Calculations on an unsupported 2-cation-layer (100) slab cleaved from ferroelectric o-Hf0.5Zr0.5O2 (Pca21) (polar axis c, Hf and Zr in alternate planes, bare, faces named by its polarization as cut) with PBEsol on r2SCAN+rVV10 geometries (remark: not checked against measurements; the film left that phase as it relaxed, and what it became depends on the search) yield a surface excess energy per unit area relative to the parent crystal, averaged over both sides of 1.343 J m⁻², a ΔE vs. bulk monoclinic (P21/c) of 1123.9 meV per cation and a vacuum level on the side the polarization points toward minus that on the opposite side of 0.00 eV.